CeFe2P2 (space group I4/mmm) by r2SCAN+rVV10 → theoretical band gap 0.00 eV
CrAsO4 (space group P21/c) by r2SCAN+U → B_0 231 GPa
LaVO4 (space group P3_121) by r2SCAN meta-GGA → formation energy -3.22 eV atom⁻¹
Na3LuF6 (space group R-3) by r2SCAN meta-GGA → magnetization M 0.00 μB/atom
AgFePdF6 (space group P312) by r2SCAN+U (remark: the magnetic order is undecided) → highest magnetic moment on any atom 4.07 μ_B, magnetisation μ_0M 0.00 T, energy of the lowest non-ferromagnetic order relative to the ferromagnetic state -8 meV per magnetic atom
ZrNbP (space group Pnma) by DFT (PBE) → B_0 174 GPa
calcite CaCO3 (space group R-3c), gap: HSE06 by the Bethe-Salpeter equation (on r2SCAN's bands) → E_b^BSE (lowest singlet exciton) 3.155 eV, energy offset ΔE of the lowest optically bright exciton from the lowest singlet state 1556 meV, total oscillator strength of the first bright excitonic transition 0.87 per nm³, f_osc (first bright exciton, optimal polarization) 1.3 per nm³, energy of the lowest singlet exciton relative to the lowest triplet 289.6 meV
GdMo6S8 (space group R-3) by r2SCAN meta-GGA → calculated density 5.98 g cm⁻³, energy above the convex hull of competing phases -39 meV atom⁻¹, cohesive energy per atom 5.16 eV atom⁻¹, DOS at E_F 0.39 per eV per atom
Fe3VO6 (space group P-1) by r2SCAN+U → highest magnetic moment on any atom 3.91 μ_B, magnetisation μ_0M 0.00 T, energy of the lowest non-ferromagnetic order relative to the ferromagnetic state -195.9 meV per magnetic atom
NbOsSi (space group P-62m), no spin by DFT (PBE) → average volume per atom 15.1 A^3/atom
MgInAlF6 (space group F-43m) by HSE06 hybrid DFT → theoretical band gap 4.75 eV
NiMnGeO4 (space group Imma) by r2SCAN+U → magnetization M 0.00 μB/atom
Rb2NiMnCl6 (space group P4/mmm) by r2SCANh → highest magnetic moment on any atom 4.41 μ_B, magnetisation μ_0M 0.00 T, energy of the lowest non-ferromagnetic order relative to the ferromagnetic state -101 meV per magnetic atom
Y5Cd4 (space group I4/mmm) by r2SCAN meta-GGA → theoretical band gap 0.00 eV
Ta2BTe2 (space group R-3m) by r2SCAN meta-GGA → magnetization M 0.00 μB/atom
PClF2 (space group P21/c) by r2SCAN+D4 → lattice energy 34.6 kJ/mol
GdSi (space group Pnma) by r2SCAN meta-GGA → calculated density 6.90 g cm⁻³, energy above the convex hull of competing phases 12 meV atom⁻¹, cohesive energy per atom 5.18 eV atom⁻¹, DOS at E_F 0.46 per eV per atom [lab value: density 6.976 g/cm³ (X-ray)]
LiOsO3 (space group R-3) by r2SCAN meta-GGA → cohesive energy per atom 5.06 eV atom⁻¹
LaY4N5 (space group C2/m) by r2SCAN meta-GGA → calculated density 6.07 g cm⁻³, cohesive energy per atom 6.28 eV atom⁻¹
SrZnIn2Se4 (space group Cmc2_1) by r2SCAN+rVV10 → formation energy -0.99 eV atom⁻¹
Pb2LuTaO6 (space group I4) by DD-r2SCANH with spin-orbit coupling → smallest vertical gap relative to the band gap E_g, both from DD-r2SCANH 0.00 eV
YRh2B (space group Pnma) by r2SCAN meta-GGA → theoretical band gap 0.00 eV
Cu5Zn2O8 (space group Immm) by r2SCAN meta-GGA → formation energy -0.86 eV atom⁻¹
YNi4Mn3O12 (space group Im-3) by r2SCAN meta-GGA → calculated density 5.98 g cm⁻³, energy above the convex hull of competing phases 141 meV atom⁻¹, cohesive energy per atom 5.13 eV atom⁻¹, DOS at E_F 0.11 per eV per atom
HeK2SiF6 (space group Fm-3m) by r2SCAN+rVV10 → Debye average elastic wave velocity (v_m) 2.39 km/s, maximum speed of sound in any direction 4.63 km/s, minimum acoustic velocity v_min over all propagation directions 1.81 km/s, Z_ac (polycrystalline) 11.5 MRayl, minimum lattice thermal conductivity at 300 K (Cahill model) 0.78 W m-1 K-1
Na2As2Se3S (space group P1) by r2SCAN meta-GGA → magnetization M 0.00 μB/atom
TlCuS (space group P4/nmm), compare: structure by RPBE against the same structure → relative energy ΔE_RPBE with respect to the trial's reported lower-energy structure 21 meV atom⁻¹
HgCd2F6 (space group I4/mmm) by r2SCAN meta-GGA → average volume per atom 13.4 A^3/atom
CdAsO2F (space group P1) by HSE06+D3 → theoretical smallest direct gap 3.70 eV, calculated density 5.39 g cm⁻³, energy above the convex hull of competing phases 78 meV atom⁻¹
CrCoB8 (space group P2/m) by r2SCAN meta-GGA → magnetization M 0.00 μB/atom
Na2CaGe (space group Pmmn) by r2SCAN meta-GGA → magnetization M 0.00 μB/atom
BaLaMgRuO6 (space group R3) by r2SCAN meta-GGA → magnetization M 0.00 μB/atom